Calculated properties

Crystal & Space group & System & Theory & Remark & Result \\
\hline
tetragonal vanadium trialuminide & I4/mmm, tetragonal & D0_22 structure, 0.2 at.% excess V & r²SCAN + dilute-defect thermodynamics & this method missed its lab check on diffusion in compounds; a lower path may exist; uses lower magnetic states in which it wasn't relaxed & effective E_a of diffusion by the divacancy mechanism at 300 °C, c direction, sum of formation and migration energies 6.47 eV; c-axis effective activation energy for diffusion mediated by Al interstitials at 300 °C, E_f + E_m 6.73 eV; c-axis effective activation energy for diffusion mediated by V interstitials at 300 °C, E_f + E_m 6.30 eV \\
reaction Al(Me-amd)(CH3)2* → Al(Me-amd)(CH3)* + CH3* on Co(0001) & - & Me-amd: N,N'-dimethylacetamidinate & harmonic transition-state theory on RPBE//rev-vdW-DF2 & an earlier saddle may be higher; only an estimate, as no saddle converged & 300 °C reverse rate constant per site at unit coverages, log10(k/s⁻¹) -0.5; log10 of the reactive sticking coefficient at 300 °C -21.6 \\